First-principles data

LDA run on MoSSe (Pmma), atomically thin sheet, 1-layer slab finished: ionization potential (IP) = 6.0 eV
HSE06 run on Sr2GeAsSb (P-1) finished: near-Fermi-level density of states (DOS, window half-width ≈ 0.4 eV) = 0.081 states/eV per atom
LDA run on Al3AuCa3Ge2 (P31m), Pb at the Al position, 1 out of 9 (remark: doubtful: it includes the strain energy of another functional's geometry) finished: energy of substitution = 0.9 eV
LDA run on O5STa2Zn (Pm), long dopant–dopant distance (remark: doubtful: it includes the strain energy of another functional's geometry) finished: pair binding energy (negative = bound) = -0.289 eV
AM05 run on Ca3BPO3 (P63/mmc), Ni substituting for B, 1 in 6 (remark: doubtful: the moment doesn't fit the electron count, so bands are partly filled on this k-mesh) finished: net spin magnetisation per cell = 2.84 μ_B, max. atomic spin moment ms = 1.394 μ_B
BEEF-vdW run on Al2HfO9Sr3 (P-3m1), neutral vacant Sr site (site 1 of 2), 45 atoms per supercell finished: near-Fermi-level density of states (DOS, window half-width ≈ 0.4 eV) = 0.698 states/eV per atom
HSE06+D3 run on Br2Cl6NbTa (C2) finished: density ρ = 3.960 g cm⁻³, mean NN distance = 2.388 Å, cell parameter a = 12.47 Å, lattice parameter b = 6.887 Å, c = 8.319 Å, β (conventional cell) = 130.7 °
PET-OMat-S+D3(BJ) (machine-learned potential) run on HgI4In2Pb (C2/m) finished: bulk modulus B = 16 GPa
LDA run on Al5As5InP (P3m1), neutral vacant In site, 48-atom host supercell, chemical potentials taken from the elemental phases (remark: doubtful: it includes the strain energy of another functional's geometry) finished: energy of formation = 3.0 eV
vdW-DF2 run on HfN5NbZr3 (I4mm), neutral vacant Hf site, 50-atom host supercell, chemical potentials taken from the elemental phases (remark: doubtful: it includes the strain energy of another functional's geometry) finished: energy of formation = 0.6 eV
SevenNet-l3i5 (machine-learned potential) run on Ge3Se3SnTe (R3m) (remark: without LO-TO splitting) finished: highest optical phonon frequency at Γ = 194 cm^-1
PBEsol run on SrMg2Sn2 (P4/nmm) finished: ΔEf = -0.5 eV atom⁻¹
HSE03 run on Co3Ta (P63/mmc), (0001) surface plane, 4.1-Å-thick slab finished: magnetization M = 0.7 Bohr magnetons per atom
PBEsol run on Nb4Ta5Zr (P4/mmm) finished: near-Fermi-level density of states (DOS, window half-width ≈ 0.2 eV) = 1.419 states/eV per atom
r2SCAN+SOC run on BrCl5Cs2Ge (I4mm), (100) surface plane, 3.7-Å-thick slab (remark: doubtful: it includes the strain energy of another functional's geometry) finished: surface formation energy = 0.1 J/m²
HSE06 run on half-Heusler NiSbSc (F-43m), (110) surface plane, 8.5-Å-thick slab finished: ionization potential (IP) = 3.9 eV